DFT results

Within DFT-PBEsol, the (11-20) surface of Sc4C2SSe (space group P-6m2) (6.9 Å film) is found to have a calculated smallest direct gap of 1.045 eV.

Within rVV10, the (0 1 0) surface plane of TcP3 (space group Pnma) (7.7 Å thick) (remark: doubtful: it includes the strain energy of another functional's geometry) is found to have a surface energy of 1.63 J/m2.

The (001) surface of Sr3Au2Sn2 (space group C2/m) (22.7 Å film) was studied in DFT-PBEsol, where its work function equals 3.31 eV.

The (1 1 0) surface plane of Ag9Cu (space group P4/mmm) (4.1 Å thick) was studied in DFT (r2SCAN) (remark: doubtful), where its density of states within about 0.2 eV of the Fermi level equals 0.238 states/eV per atom.

A neutral Ta vacancy in Ta2Nb5Rh (space group I4/mmm) (32-atom cell) was studied in SCAN+rVV10, where its density of states within about 0.4 eV of the Fermi level equals 0.873 states/eV per atom.

The (1 1 0) surface plane of ScAgZn2 (space group Fm-3m) (18.0 Å thick) was studied in DFT (r2SCAN), where its surface energy equals 1.27 J/m2.

The (11-20) surface plane of BaLaAu4 (space group P6/mmm) (7.1 Å thick) was studied in SOGGA, where its calculated band gap equals 0.00 eV.

Within DFT-PBEsol, Sb incorporated on the Te sublattice (Sb(Te)) in Ag2HgGeS2Te2 (space group Fmm2) (substituted fraction x = 1/8) is found to have a density of states within about 0.4 eV of the Fermi level of 0.168 states/eV per atom.

Within r2SCAN+D3(BJ), Al incorporated on the Sn sublattice (Al(Sn)) (next to 6 S) in Sn5S6Se4 (space group Cm) (substituted fraction x = 1/10) is found to have a lattice constant a of 13.45 Å, a lattice constant b of 3.703 Å, a lattice constant c of 14.20 Å, a mean distance from the doped site to its 6 nearest neighbours of 2.469 Å and a change in volume per atom of -3.559 %.

The (0 0 1) surface plane of Zn2ZrF8 (space group C2/m) (12.8 Å thick) was studied in hybrid DFT (HSE06), where its mean distance to the nearest neighbour equals 1.995 Å, its distance between the film's outermost nuclei equals 11.14 Å and its shortest distance between two atoms equals 1.916 Å.

Within DFT (r2SCAN), a neutral missing Mg atom (v(Mg)) (10-fold site) in Ba2Mg6Ge3 (space group P31m) (calculated in a cell of 33 atoms) is found to have a density of states within about 0.4 eV of the Fermi level of 0.356 states/eV per atom.

Within hybrid DFT (HSE06), Na3NbSe4 (space group I-43m) is found to have a calculated smallest direct gap of 2.080 eV and a hole mass (harmonic mean over directions) of 0.647 m_e.

The (0 0 1) surface plane of NbWMo (space group C2/m) (9.0 Å thick) was studied in hybrid DFT (HSE06), where its work function equals 3.02 eV.

Within r2SCAN+D3(BJ), Na2LiSc6Nb3N12 (space group Fmm2) is found to have a volume of 11.2 Å³/atom.

The (100) surface of MnZn2N3 (space group Cmc21) (9.4 Å film) was studied in HSE03 (remark: not the ground state), where its net magnetic moment equals 0.33 μB/atom.

Within HISS, the (0 1 0) surface plane of CdHg2S3 (space group Imm2) (12.4 Å thick) is found to have a calculated smallest direct gap of 1.948 eV.